Calculated properties

r²SCAN predicts that cubic SiC (silicon carbide) in F-43m (pure shear stress on the (001) plane in the [100] direction) has a relative change in shear-plane spacing at 21% shear strain of 4.1 %, a relative change in shear-plane spacing at 24.5% shear strain of 5.2 %, a relative change in shear-plane spacing at 28% shear strain of 6.3 %, a relative change in shear-plane spacing at 31.5% shear strain of 7.4 %, a relative change in shear-plane spacing at 35% shear strain of 8.7 % and a relative change in shear-plane spacing at 35.9% shear strain of 9.5 %.

TASK on r2SCAN+rVV10 geometries predicts that a Pca2_1 Hf<sub>0.5</sub>Zr<sub>0.5</sub>O<sub>2</sub>(111) ferroelectric capacitor with Pt(111) electrodes under short-circuit boundary conditions (6 cation planes thick, ordered alloy, fcc Pt strained to fit the film, abrupt single-domain model, polarization counted from cubic fluorite, with Nb in place of all the outermost cations and 1/2 O added for each outermost cation at its top interface) (remark: not checked against measurements; an electrode reconstructed; rough, as the potential in the film isn't linear; such voltages were far off in lab checks, mostly with the wrong sign) has a built-in voltage V<sub>bi</sub> (top minus bottom electron barrier, D = 0) of -0.58 V.

rev-vdW-DF2 on r2SCAN+rVV10 geometries predicts that the reaction Si-O + CH3OH → Si-OCH3 + H-O of one molecule with one Si-O bond in porous OSG low-k dielectric (SiCOH) with Si:CH3 = 3:2 (represented by Si<sub>27</sub>C<sub>18</sub>O<sub>45</sub>H<sub>54</sub>) (mean of representative bonds, n = 3) (remark: barely checked against measurements; the glass is a bond-switching model; probably about 0.2 eV too low, to judge by coupled cluster on molecules) has a relative TS energy ΔE<sub>TS</sub> (w.r.t. the gas-phase reactant and guest-free glass) of 1.31 eV and an E<sub>act</sub> with respect to the molecule's most favorable state next to the bond of 1.72 eV.

r²SCAN gives an O atom (bonded to 3 Ga; 2.53 Å from the defect) at interstitial H (charge -1; as H on metal; nearest metals Zn at 1.7 Å, Ga at 1.8 Å, Zn at 3.1 Å, Zn at 3.2 Å and Ga at 3.2 Å) in amorphous Ga-Zn mixed oxide with a molar Ga-to-Zn ratio of 1:1 (remark: such values missed their lab check; a learned potential made the glass; usually not the lowest form at this charge) a C_Q(¹⁷O) of 5.98 MHz and a η<sub>Q</sub> of 0.51.

r2SCAN+rVV10//rev-vdW-DF2 gives the reaction CH3CH2OH* → CH2CH2OH* + H* on Ir(111) precovered with 1.9 (MeCp) per nm² (1.61 nm² cell) (remark: the same calculation in rev-vdW-DF2 missed its lab check on clean surfaces' barriers; any barrier to entering the layer is left out) an apparent activation energy relative to the gas-phase reactant of -0.05 eV.

RPBE//r2SCAN+rVV10 predicts that the ligand transfer Cl* + HCOOH → HCOO* + HCl, which hands HCOO to the added Co atom (originally bonded to 4 Cl) on CoCl2(10-14) with one added CoCl2 unit (1.49 nm² cell) (remark: not checked against measurements) has an adsorption energy of the reactant in the initial state, negative when bound of -0.63 eV, an E<sub>rxn</sub>, isolated reactants to isolated products of 0.40 eV, a reaction energy before product desorption, relative to the separated reactants of 0.52 eV, an energy of the desorbed gaseous product relative to its adsorbed state of -0.12 eV and a ΔE (separated reactants → separated products, most stable surface structure found) of 0.11 eV.

r²SCAN predicts that a Ga atom (bonded to 4 O; 3.98 Å from the defect) at an O vacancy (charge +2; the missing O was bonded to 3 Ga; nearest metals Ga at 1.9 Å, Ga at 2.1 Å, Ga at 2.4 Å, Ga at 3.5 Å and Ga at 3.5 Å) in amorphous Ga2O3 (remark: not checked against measurements; a learned potential made the glass; without the cell's charged background, about 0.2 eV higher per unit of positive charge; with the core hole its sign may differ) has a Ga 1s binding energy shift in the initial-state approximation, relative to the Ga mean in the pristine film of 0.05 eV and an initial-state Ga 1s core-level shift (CLS) from the same atom's binding energy in the pristine structure of 0.13 eV.

PBEsol + Landauer transport gives Mn substituting for Al at the Σ11 (113)[1-10] symmetric tilt grain boundary in L12 Al3Sc (0.9 solute atoms per nm²) (remark: the same calculation in r2SCAN missed its lab check on pure metals' clean boundaries; what a magnetic solute adds depends strongly on the functional; may not be converged) a solute contribution to the specific grain boundary resistance of -0.060 fΩ m², a resistance-area product of 1.65 fΩ m², a mean probability of electron backscattering at the interface of 48.7 % and a conductance per area from the Landauer formula of 0.2947 ×10¹⁵ S/m².

ωB97M-V/SMD//B3LYP-D4 predicts that the cleavage of the Ga–O bond by H<sub>2</sub>O<sub>2</sub> (O–O bond retained) in water for the Ga(OH)F(H<sub>2</sub>O)-OGa(OH)<sub>2</sub>(H<sub>2</sub>O) cluster model of Ga<sub>2</sub>O<sub>3</sub> (with 3 extra explicit water molecules and 1 M etchant, route where the new group first attaches to the metal) (remark: this method missed its lab check; includes the metal's uptake of water; the metal may hold too few waters; forms with a further bridge, which can be much lower, were left out) has a Gibbs free energy of the product complex relative to the separated reactants at 25 °C of 9.4 kJ mol⁻¹.

HSE06 ΔSCF on r2SCAN geometries predicts that a Ga atom (neighbours O at 1.86, 1.90 and 1.90 Å; H at 1.55 Å; nearest metal Ga at 2.77 Å; 1.55 Å from the defect) at interstitial H (charge -1; as H on metal; nearest metals Ga at 1.5 Å, Zn at 2.4 Å, Ga at 2.5 Å, Ga at 2.9 Å and Ga at 3.3 Å) in amorphous Ga-Zn mixed oxide with a molar Ga-to-Zn ratio of 2:1 (remark: not checked against measurements; a learned potential made the glass; usually not the lowest form at this charge; without the cell's charged background, about 0.2 eV higher per unit of positive charge) has a Ga 2p chemical shift in binding energy, referenced to the average of all Ga sites in the defect-free film of -0.10 eV.

RPBE ΔSCF on r2SCAN+rVV10 geometries predicts that a C atom (bonded to H and 2 C, and to Mo of the surface) of intact adsorbed (benzene)(1,3-cyclohexadiene)ruthenium on half-monolayer (2×1) phase of O in triply coordinated sites on Mo(110) (adsorbate coverage of 0.89 per nm²) (remark: not checked against measurements; partly dissociated, with a bond stretched by over 18%; at best metastable, as a reacted form is lower) has a core-level C 1s binding-energy shift (relative to C bonded to H, 2 C and Ru in gaseous Ru(C6H6)(chd), a mean over 6 such atoms, after adding the adsorbate-free surface's work function) of -1.37 eV.

PBEsol on r2SCAN geometries gives the recoil ejection of H from the surface of Si0.5Ge0.5(100)-(2×1), with one H on each dimer atom (kick along the outward normal to the H atom, which has 1 H-Si bond to the surface and lies 0.08 Å below the highest atom, 1.22 nm² cell at 0 K) (remark: not checked against measurements) an unrelaxed removal energy of neutral H (all atoms fixed) of 3.50 eV.

GGA-PBEsol predicts that TiO2 in I41/amd (anatase structure, in tension along [110], other stresses relaxed) has a σ<sub>true</sub> (tension, ε = 1%) of 1.69 GPa, a σ<sub>true</sub> (tension, ε = 2.5%) of 4.29 GPa and a σ<sub>true</sub> (tension, ε = 5%) of 8.70 GPa.

binary-encounter-Bethe (BEB) theory on G0W0 levels//ωB97X-D3(BJ) gives gaseous HNO3 (name: nitric acid) (remark: not checked against measurements) an electron energy at which the ionization cross section peaks of 102 eV.

r²SCAN gives Si on B's site next to a vacancy of B in cubic BAs in F-43m (in the lowest form on its migration path) (remark: not checked against measurements) a V<sub>rel</sub> (q = -2, E<sub>F</sub> = VBM) of 11.4 Å^3 and a relaxation volume in charge state -2 with the Fermi level at the conduction band minimum of 13.7 Å^3.

DD-PBE0 on HSE06 geometries gives a hafnium atom occupying an aluminum lattice site neighboring an oxygen atom occupying a nitrogen lattice site in AlN (aluminum nitride) (charge -1, spin 1/2, about Cs symmetry, nucleus: Al with 3 N at 1.94 to 1.96 Å, 2.7 Å from the atom with the most spin) (remark: the isotropic part lacks core polarization) an a<sub>iso</sub>(²⁷Al) of -92.6 MHz and a ²⁷Al anisotropic hyperfine constant b (A∥ = a + 2b) of -6.29 MHz.

PBEsol ΔSCF on r2SCAN+rVV10 geometries predicts that a Si atom (in a molecule with no bond to the surface; bonded to N and 3 C) of intact adsorbed SiMe3(NEt2) on amorphous Al2O3 with 7.2 OH per nm² (coverage 0.90 per nm²) (remark: not checked against measurements; one small patch, and a learned potential made the glass; the surface is metastable, as it has a lower form) has a core-level Si 2p3/2 binding-energy shift (relative to Si bonded to N and 3 C in gaseous SiMe3(NEt2)) of -0.15 eV.

B3LYP-D4/C-PCM gives the SiH<sub>2</sub>(SiH<sub>3</sub>)-H cluster (silicon model) with its Si-H bond oxidized by peracetic acid and HF in aqueous solution (3 additional explicit water molecules, 1 M preassociated etchant, single-step oxidation) (remark: this method missed its lab check) a free energy difference at 25 °C between the two points that fix the ωB97M-V barrier (upper minus lower) of 130.6 kJ mol⁻¹.

r²SCAN gives an O atom (neighbours Ga at 1.95 Å (which has 4 O), Zn at 2.04 Å (4 O), In at 2.20 Å (5 O), In at 2.29 Å (7 O); 2.91 Å from the defect) at an O vacancy holding one H (charge -1; as H on metal; the missing O was bonded to 1 In, 1 Ga and 2 Zn; nearest metals Ga at 1.8 Å, Zn at 1.8 Å, In at 2.4 Å, Zn at 2.4 Å and Ga at 2.6 Å) in a-InGaZnO (In:Ga:Zn = 3:2:1) (remark: not checked against measurements; a learned potential made the glass; it may ionize in a larger cell; metals trap two of the electrons, and in HSE06 such forms are almost never as stable as charge +1; without the cell's charged background, about 0.2 eV higher per unit of positive charge; with the core hole its sign may differ) an O 1s binding energy shift in the initial-state approximation, relative to the O mean in the pristine film of 0.27 eV and an initial-state O 1s core-level shift (CLS) from the same atom's binding energy in the pristine structure of 0.32 eV.

RPBE ΔSCF on r2SCAN+rVV10 geometries predicts that a C atom (bonded to H, 2 C and Hf; one of 10 alike) of intact adsorbed HfCp2Cl2 on adsorbate-free Co (0001) facet (adsorbate coverage of 1.19 per nm²) (remark: not checked against measurements; the hole is probably overscreened in this small cell; a charge-transfer final state, so the main line may lie higher) has a core-level C 1s binding-energy shift (relative to C bonded to H, 2 C and Hf in gaseous HfCp2Cl2, after adding the adsorbate-free surface's work function) of -0.61 eV.

r2SCAN on r2SCAN+rVV10 geometries predicts that Se-site-doped 2H-MoSe<sub>2</sub> (P63/mmc) with an atomic ratio Br/(Se + Br) of 2.08% (6.7×10²⁰ cm⁻³) (layered bulk, neutral dopants in a periodic supercell, undoped r2SCAN+rVV10 lattice parameters, without SOC) (remark: the same calculation in HSE06 missed its lab check) has an optical effective mass of the undoped host in the rigid-band approximation at the same electron concentration of 0.677 m_e and a rigid-band unscreened plasma energy of the pristine host at equal electron density of 1.17 eV.

HSE predicts that HfO<sub>2</sub> (polar orthorhombic, No. 29) doped with Al and P on 3.12% and 3.12% of the cation sites respectively (zero stress, one Hf<sub>30</sub>AlPO<sub>64</sub> special quasirandom structure (SQS)) (remark: a more distorted form of the stress-free polar phase is lower) has an orientationally averaged static dielectric constant, clamped cell of 22.6, a static k value along the long a-axis at fixed strain of 18.5, a κ along b (static, fixed strain) of 23.6 and a static dielectric constant along the polar c axis at fixed strain of 25.7.

r2SCAN+rVV10 predicts that 3-atom Zn cluster on the Al(111) surface (most stable flat-lying geometry) has a shortest Zn-Zn bond length in the cluster of 2.57 angstrom, a distance to the nearest surface Al atom of 2.62 angstrom, a cluster net spin magnetic moment from Hirshfeld analysis of 0.0 μ_B and an E<sub>adh</sub> (vs. isolated cluster at its as-adsorbed geometry, positive if bound) of 3.31 eV.

harmonic transition-state theory on rev-vdW-DF2 predicts that the elementary step SiH<sub>3</sub>Cl* → SiH<sub>2</sub>Cl* + H* on TaSi<sub>2</sub>(10-12) (Si termination) with CH<sub>3</sub>O pre-adsorbed at 7.9 per nm² (supercell area of 1.53 nm²) (remark: this method missed its lab check on clean surfaces' barriers; the surface itself rearranges; an adsorbed state may be short-lived; it may split as it lands; the layer has a lower arrangement that the search missed; the saddle has no imaginary mode on a rigid slab; the search may have missed a lower arrangement of the layer; may include a further rebuilding of the surface; the saddle is mainly another motion than the bond's breaking) has a log10 of the forward rate constant in s⁻¹ at 200 °C of 9.5, a log10 of the forward rate constant in s⁻¹ at 300 °C of 10.0 and a log10 of the forward rate constant in s⁻¹ at 400 °C of 10.4.

LC-ωPBE-D3(BJ)/SMD//B3LYP-D4 gives the aqueous cleavage of the Si-C bond of Si(OH)-CH2 at a corner of the cage Si4(CH2)6, whose other corners bear H (a cluster model of SiC) by acid hydrolysis with H3O⁺ (3 further explicit waters, etchant at 1 mol/L, dissociative path) (remark: this method missed its lab check; the change with temperature is unreliable; probably too high, as the hydronium must stay beside the bond) a log10 of the per-bond transition state theory rate in s⁻¹ at 80 °C in 1 M etchant of -12.4 and a log10 of the per-bond transition state theory rate in s⁻¹ at 160 °C in 1 M etchant of -9.5.

RPBE predicts that a single niobium adatom at an A-type step, with its square microfacet, on Re(0001) has a ΔE(terrace → step foot) of -0.997 eV.

HSE gives an As dangling bond (backed by two Ga and one In) with O in place of the As near the interface of Al2O3 on In0.5Ga0.5As(110) (1.0 Å deep in In<sub>0.5</sub>Ga<sub>0.5</sub>As from interface 2, the bottom (110) face of In<sub>0.5</sub>Ga<sub>0.5</sub>As in contact with Al<sub>2</sub>O<sub>3</sub>) (remark: one site in one model; a nearby site is lower; a lower state of another sort isn't counted; includes a wider rearrangement of the stack; not checked against measurements) a passivation reaction energy (negative if exothermic) exchanging atoms with O2 molecules and grey As (Fermi level at mid-gap of In0.5Ga0.5As) of -2.12 eV.

r²SCAN gives Ru substituting for Si at the (011) twin boundary in MnP-type NiSi (one solute atom per 0.66 nm²) (remark: not checked against measurements) an impurity segregation energy at the most favourable site with respect to a substitutional lattice site in bulk NiSi (negative = exothermic) of -0.20 eV.

HISS gives missing O atom near the interface of a SiO<sub>2</sub> film on Si(110) (0.7 Å into the amorphous SiO2 from interface 1, total charge 0, reaction: Si-Si + H2 → Si-H + H-Si) (remark: one path at one site in one model; may include a change elsewhere in the stack; not checked against measurements) an E<sub>IS</sub> − E(site⁰) − E(H<sub>2</sub>, gas) of 0.31 eV, an energy of the transition state with respect to the neutral site plus free H<sub>2</sub> of 1.88 eV and a final-state energy on the reaction path, measured from the unreacted neutral site and isolated H<sub>2</sub> of -0.87 eV.

PBEsol on HSE06 geometries predicts that a sulfur atom occupying an oxygen lattice site neighboring a missing silicon atom in quartz (silica) in P3<sub>2</sub>21 (charge +1, spin 1/2, about C1 symmetry, nucleus: S with 2 O at 1.57 to 1.59 Å, part of the defect and with the most spin) (remark: this charge is never the stable one; the isotropic part lacks core polarization) has an isotropic hyperfine parameter a for ³³S of 76.9 MHz and an anisotropic ³³S hyperfine parameter b (A∥ = a + 2b) of 63.6 MHz.

optB88-vdW//rev-vdW-DF2 predicts that the Si<sub>3</sub>H<sub>8</sub>* → SiH<sub>3</sub>SiHSiH<sub>3</sub>* + H* step on Si-terminated t-WSi<sub>2</sub>(112) at a CH<sub>3</sub> precoverage of 4.8 nm⁻² (supercell area of 1.24 nm²) (remark: not checked against measurements; the layer rearranges into a higher form than its reference, and a lower one may exist) has a ΔE<sub>r</sub> (each adsorbed species calculated separately) of 0.09 eV.

PBE0-D3(BJ)//ωB97X-D3(BJ) gives the reactant complex of the gas-phase oxidative addition WCp2 + SiH2Cl2 → W(SiH2Cl)Cp2Cl (triplet) (remark: not checked against measurements; strong spin-orbit coupling is left out) a H(298 K) − ΣH(free reactants, 298 K) of -48.8 kJ mol⁻¹.